{"compound": "Sr2EuTaO6", "space_group": "R-3", "method": "r2SCAN shifted to the HSE06 gap", "long-wavelength refractive index": 1.90, "clamped-ion dielectric permittivity ε(∞)": 3.61, "index of refraction at 589 nm": 1.93, "double refraction at long wavelengths": 0.020, "refractive-index anisotropy at 589 nm": 0.020, "Abbe number V_d": 37}